Computed values

| Compound | Space group | Theory | Result |
|---|---|---|---|
| Cd<sub>2</sub>SiGePAs<sub>3</sub> | No. 1 | r²SCAN | calculated smallest direct gap 0.875 eV |
| MoRu3 | P63/mmc | SevenNet-l3i5 (machine-learned potential) | atomic volume 14.4 Å3/atom |